Computed values

## clean Mo(110), surface Mo atom (bonded to 10 Mo, and to C of the adsorbate; 0.1 Å above the adsorbate-free surface's top heavy atom) beside reacted COS (split into CO (on Mo) and S (on Mo)), adsorbed at a surface density of 0.89 × 10¹⁴ per cm²
RPBE ΔSCF on r2SCAN+rVV10 geometries results
remark: its lab check passed, but had no case like this; other products may be lower
Mo 3d5/2 core-electron binding energy (CEBE) from E$_F$ on a scale anchored to one measured line: 227.74 eV
binding energy offset of the molybdenum 3d5/2 photoemission peak from the substrate's own peak: -0.16 eV